Calculations on ordered Cs<sub>0.5</sub>K<sub>0.5</sub>GeCl<sub>3</sub> (space group P4/mmm, tetragonal) (at 1.5 GPa) with HSE06@PBE yield a computed smallest direct gap of 0.752 eV.
With revPBE+D3(BJ), we obtain for AgBiSeTe (space group R3m) (+2.4% biaxial strain in the (11-20) plane) a computed smallest direct gap of 0.757 eV.
Calculations on ordered InGa<sub>0.5</sub>Al<sub>0.5</sub>O<sub>3</sub> (space group R3, rhombohedral) (+1.6% biaxial strain in the (0001) plane) with DFT-PBEsol yield a computed smallest direct gap of 1.759 eV.
Calculations on ordered Sn<sub>0.5</sub>Si<sub>0.5</sub>O<sub>2</sub> (space group P2<sub>1</sub>, monoclinic) with DFT-PBE yield a computed smallest direct gap of 3.015 eV.